DFT results

a mean-field microkinetic model on optB88-vdW//rev-vdW-DF2 (worse than guessing on published processes) predicts that thermal ALD of Mo on Mo(321) from Mo(C6H6)2, then H2 (doses: 10 Pa for 2 s then 100 Pa for 10 s, with 5 s purges) (remark: this model missed its lab check; every site acts as a step edge in the model; the precursor already loosens a ligand as it lands; the model has no sink for the precursor's carbon, so any that stays limits growth; saturation is unsure, as dense layers rebuild the surface; no growth of Mo, with solid MoC favoured; that may be false, as this functional puts deposition too far uphill) has a net Mo growth per cycle (200 °C) of 0.00 atoms/nm².